Simulation summary

Nb3ZrC2N2 in P4/mmm; OFR2; mean density of states in a window of roughly ±0.4 eV centred on E_F 0.403 states/eV per atom
Sc2MoSi2 in P4/mbm, Nb substituting for Sc, 1 in 12; r²SCAN; mean density of states in a window of roughly ±0.4 eV centred on E_F 0.543 states/eV per atom
Sn3ZnZr5 in P6_3/mcm, substitutional Ag impurity at the Zn site, 1/4 substitution; r2SCAN+SOC; mean density of states in a window of roughly ±0.4 eV centred on E_F 0.691 states/eV per atom
Bi4Ba3Li4 in C2/m; HSE03; mean density of states in a window of roughly ±0.4 eV centred on E_F 0.135 states/eV per atom
IrRu9 in P-6m2, substitutional Au impurity at the Ru site (site 3 of 5), 2.78% Au doping; HSE (remark: doubtful: the average over energy may be far from the value at the Fermi level itself, and can even change the other way); mean density of states in a window of roughly ±0.4 eV centred on E_F 0.663 states/eV per atom
PdFeP in P4/nmm, substitutional Sb impurity at the P site, 1/8 substitution; MVS; mean density of states in a window of roughly ±0.4 eV centred on E_F 0.767 states/eV per atom; spin polarization P close to the Fermi level -63.70 %; total magnetic moment per cell 8.336 μB; maximum site-projected spin moment 1.331 μB
In3PdPt12 in P4/mmm, substitutional Mg impurity at the In site (site 1 of 2), 1/6 substitution; r2SCAN+D3(BJ); mean density of states in a window of roughly ±0.4 eV centred on E_F 0.805 states/eV per atom
Cr6YGe6 in P6/mmm; r²SCAN; mean density of states in a window of roughly ±0.4 eV centred on E_F 0.700 states/eV per atom
Ga2RuSc4Mg in R-3m, neutral Ga-on-Ru antisite defect, supercell size: 32 atoms; MS0; mean density of states in a window of roughly ±0.4 eV centred on E_F 0.407 states/eV per atom
Al3In5Ba2 in C222, substitutional Ga impurity at the Al site (5-fold site), 1/9 substitution; GGA-PBEsol; mean density of states in a window of roughly ±0.4 eV centred on E_F 0.296 states/eV per atom
W3NbS3Se5 in Pm, substitutional As impurity at the S site (site 2 of 3), 1/6 substitution; rVV10; mean density of states in a window of roughly ±0.4 eV centred on E_F 0.442 states/eV per atom
AuCu in Pm-3m; HSE; mean density of states in a window of roughly ±0.4 eV centred on E_F 0.219 states/eV per atom
Pt2Mo3W3 in P-4m2; MS1; mean density of states in a window of roughly ±0.4 eV centred on E_F 0.771 states/eV per atom
Cu2BaO3 in Cmmm, neutral Cu self-interstitial, supercell size: 36 atoms; r2SCAN+D4; mean density of states in a window of roughly ±0.4 eV centred on E_F 0.302 states/eV per atom
Cr3Si-type SnMo3, substitutional Mg impurity at the Mo site, 1/24 substitution; r²SCAN; mean density of states in a window of roughly ±0.4 eV centred on E_F 0.539 states/eV per atom
Sc2Pt2Ga3Al in Cm, neutral Sc-on-Pt antisite (next to 1 Al, 5 Ga and 3 Sc), 32-atom cell; r2SCAN+SOC; mean density of states in a window of roughly ±0.4 eV centred on E_F 0.408 states/eV per atom
Fe3Ga in Pm-3n, neutral Fe-on-Ga antisite, 32-atom cell; r2SCAN+rVV10; mean density of states in a window of roughly ±0.4 eV centred on E_F 0.590 states/eV per atom; spin polarization P close to the Fermi level -37.40 %; total magnetic moment per cell 63.31 μB; maximum site-projected spin moment 2.780 μB
GaRhZrMg in F-43m; r²SCAN; mean density of states in a window of roughly ±0.4 eV centred on E_F 0.414 states/eV per atom
post-perovskite calcium iridate; LDA; mean density of states in a window of roughly ±0.4 eV centred on E_F 0.535 states/eV per atom; spin polarization P close to the Fermi level -5.92 %; maximum site-projected spin moment 0.195 μB
Hf3Si2 in P4/mbm; HSE; mean density of states in a window of roughly ±0.4 eV centred on E_F 0.503 states/eV per atom
Ir3MgSr2Sb4 in P-4m2, neutral vacancy on the Sr sublattice, supercell size: 30 atoms; r2SCAN+SOC; mean density of states in a window of roughly ±0.4 eV centred on E_F 0.540 states/eV per atom
SnRhLu in P31m, substitutional Cu impurity at the Rh site (next to 6 Lu and 3 Sn), 1/9 substitution; r2SCAN+SOC; mean density of states in a window of roughly ±0.4 eV centred on E_F 0.446 states/eV per atom
vanadium disilicide in I4/mmm, neutral vanadium-on-Si antisite defect, supercell size: 27 atoms; HSE; mean density of states in a window of roughly ±0.4 eV centred on E_F 0.344 states/eV per atom
cubic Laves phase Cr2Ti, substitutional Mo impurity at the Cr site, 1/16 substitution; r2SCAN+rVV10; mean density of states in a window of roughly ±0.4 eV centred on E_F 0.608 states/eV per atom